DFT results

We ran r2SCAN meta-GGA on monoclinic MoKRbCl4Br2 in C2 (under uniaxial strain of -2.4% in the [001] direction) and found that its longest distance from Rb to its first shell of neighbours is 3.853 Å and its mean transverse strain is 0.782 %.
We ran HSE06 hybrid DFT on orthorhombic RbCs3OI2 in Immm (under biaxial strain of +1% in the (001) plane) and found that its longest distance from Rb to its first shell of neighbours is 2.897 Å and its strain normal to the (001) plane is -0.603 %.